| formula | symmetry | case | functional | ¹⁴N nuclear quadrupole coupling constant [MHz] | integrated spin magnetization in the atom's Voronoi volume [electrons] |
|---|---|---|---|---|---|
| w-AlN | - | Li on the Al site adjacent to a N vacancy defect, charge +2, spin 1/2, about Cs symmetry, nucleus: N with 3 Al at 1.88 to 1.90 Å and 1 Li at 2.20 Å, with the most spin | r²SCAN on HSE06 geometries | 4.69 | 0.621 |
| wurtzite GaN | P63mc | Fe on Ga's site next to Si on Ga's site, charge +1, spin 5/2, about C1 symmetry, nucleus: N with 3 Ga at 1.94 to 1.96 Å and 1 Fe at 1.96 Å, 1.96 Å from the atom with the most spin | r²SCAN on HSE06 geometries | -0.72 | 0.197 |